Computed values

Compound  Space group  Functional  Result
Y4SiI5  C2/m, no. 12  r2SCAN+rVV10  interband ε_2 at 3 eV 2.7; interband ε_2 at 5 eV 3.9
In3AuPt4Ba2  P-4m2, no. 115  r2SCAN meta-GGA  average Bader charge of Ba 1.36 e; average Bader charge of Pt -1.02 e; average Bader charge of Au -0.43 e; average Bader charge of In 0.59 e